{"formula": "the aqueous cleavage of the Ge-O bond of Ge(OH)3-OGe(OH)3 (a cluster model of GeO2) by H3PO4", "case": "1 further explicit water, etchant at 1 mol/L, associative path", "xc": "LC-ωPBE-D3(BJ)/SMD//B3LYP-D4", "remark": "this method missed its lab check; the change with temperature is unreliable", "base-10 logarithm of the per-bond Eyring rate in s⁻¹ at 80 °C and an etchant concentration of 1 mol L⁻¹": 6.2, "base-10 logarithm of the per-bond Eyring rate in s⁻¹ at 160 °C and an etchant concentration of 1 mol L⁻¹": 5.4}
{"formula": "cyclo[C(CH3)CH2CH2CHCH]* splitting into MeCpH* and H* on (100)-oriented Rh", "case": "MeCpH: 1-methylcyclopentadiene", "xc": "rev-vdW-DF2", "d(C–H) at the transition state for the bond being cleaved [Å]": 1.40, "magnitude of the TS imaginary frequency with the slab atoms held fixed [cm^-1]": 586, "transition-state net Bader charge of the adsorbate [e]": -0.12, "ZPVE correction to the forward barrier height [eV]": -0.13}
{"formula": "interstitial B at the Al-terminated θ-CuAl2(001)/Ta-terminated WC-type TaN(0001) coincidence interface", "case": "most stable interstitial site, one solute atom per 1.08 nm², matched at 3:15 surface cells, rotated by 15°, TaN strained by 0.1% and -3.7%", "xc": "r2SCAN meta-GGA", "remark": "not checked against measurements; an idealized interface, with no sites tried inside the TaN", "solute segregation energy from a bulk interstitial position in CuAl2 (negative for binding) [eV]": -0.61}
{"formula": "otherwise passivated Si(001)-(2×1):H surface", "case": "reaction GeCl3* + H* → GeCl2* + HCl(g) (elimination from an adsorbed fragment; the group's Cl leaves with the other site's H) at the two atoms of one dimer (Si-GeCl3 and Si-H), slab area 2.36 nm² per cell", "xc": "transition-state theory on RPBE//r2SCAN+rVV10", "remark": "not checked against measurements; the products lie above the transition state; the saddle may be that of another motion", "decadic logarithm of the unimolecular rate constant in s⁻¹ for barrier crossing at 400 °C": -3.0, "decadic logarithm of the unimolecular rate constant in s⁻¹ for barrier crossing at 600 °C": 0.9, "decadic logarithm of the unimolecular rate constant in s⁻¹ for barrier crossing at 800 °C": 3.4, "decadic logarithm of the unimolecular rate constant in s⁻¹ for barrier crossing at 1000 °C": 5.1}
{"formula": "O vacancy in the vicinity of the a-SiO2/a-ZrO2 interface", "case": "at a depth of 2.7 Å in amorphous SiO2 from interface 2, 2-fold coordinated by Si, E_F = E_VBM of a-ZrO2, relative to molecular O2", "xc": "r2SCAN meta-GGA", "remark": "one site in one model; not checked against measurements", "defect formation energy E_f for q = 0 [eV]": 5.86}
{"formula": "GeH(SiH3)2-H + H2O2 + F⁻ in water, oxidation at the Ge-H bond (cluster model of SiGe)", "case": "one-step oxidation mechanism, with 3 additional explicit waters, etchant as a preformed complex at 1 M", "xc": "r2SCAN-D4/SMD//B3LYP-D4", "remark": "this method missed its lab check; B3LYP-D4 and ωB97M-V disagree, so the saddle may be misplaced; ωB97M-V's barriers for Ge and SiGe are far above those from measured etch rates", "Gibbs free energy barrier at 25 °C (largest rise from the reactants or any preceding minimum) [kJ/mol]": 92.4, "log10 of the pseudo-first-order Eyring rate constant per bond in s⁻¹ at 25 °C and 1 mol/L preassociated etchant": -3.4}
{"formula": "the reaction SiI4* → SiI3* + I* on Co/Si-terminated CoSi2(110)", "xc": "rev-vdW-DF2", "remark": "this method missed its lab check", "activation energy from the adsorbed reactant [eV]": 0.05, "energy of the activated complex relative to the reactant in the gas phase [eV]": -1.21}
{"formula": "gas-phase dissociation Cr(CO)4(NCMe) → Cr(CO)4 + MeCN", "case": "NCMe: acetonitrile", "xc": "B2GP-PLYP-D3(BJ)//ωB97X-D3(BJ)", "remark": "not checked against measurements", "bond dissociation energy D_0 [eV]": 1.65}
{"formula": "the reaction Ru(cymene)(tmm)* → Ru(cyclo[C(C(CH3)2)CHCHC(CH3)CHCH])(tmm)* + H* on Ru(0001) precovered with 7.5 CO per nm²", "case": "1.59 nm² cell, cymene: p-cymene, tmm: trimethylenemethane", "xc": "harmonic transition-state theory on RPBE//rev-vdW-DF2", "remark": "the barrier may be far too high, as the path may not begin at the reactant's lowest pose; any barrier to entering the layer is left out; may be too fast, as any rise to the separated fragments isn't counted", "log10 of the reactive sticking coefficient at 300 °C, neglecting site blocking by the layer": -40.6}
{"formula": "clean anatase TiO2(101) surface", "case": "Al atom (in CH3Al; bonded to C, and to 3 O of the surface) of the adsorbed product of the step AlMe2* → AlMe* + Me* (earlier: AlMe3 monomer dissociates at its bond to Me), coverage 0.86 × 10¹⁴ cm⁻²", "xc": "r2SCAN ΔSCF on r2SCAN+rVV10 geometries", "remark": "not checked against measurements; the product may have lower forms", "XPS chemical shift of Al 2p3/2 with respect to Al bound to 3 C in gaseous trimethylaluminium [eV]": -0.13, "initial state contribution to the Al 2p3/2 XPS shift relative to Al bonded to 3 C in trimethylaluminium vapour [eV]": 1.45, "screening part of the Al 2p3/2 shift with respect to Al bonded to 3 C in gaseous trimethylaluminium [eV]": -1.58}
{"formula": "SiO2(101) (α-cristobalite, 4.9 single silanols/nm²)", "case": "band of the bend of OH bonded to Si (the higher in wavenumber of 2 such; one mode per cell) at the reacting site after the step O-H* + HfCp2Cl2 → O-Hf(C5H5)2Cl* + HCl, supercell cross-section 1.6 nm²", "xc": "r2SCAN+rVV10", "remark": "such values missed their lab check in r2SCAN+rVV10; the product may have lower forms", "harmonic wavenumber [cm^-1]": 1023, "harmonic wavenumber with deuterium substituted for hydrogen [cm^-1]": 783}
{"formula": "MgO", "sg": "Fm-3m, no. 225", "case": "Ni replacing Mg, charge 0, spin 1, about Oh symmetry", "xc": "PBEsol on HSE06 geometries", "integrated spin density summed over all Mg sites [electrons]": 0.02, "integrated spin density summed over all Ni sites [electrons]": 1.54, "integrated spin density summed over all O sites [electrons]": 0.44}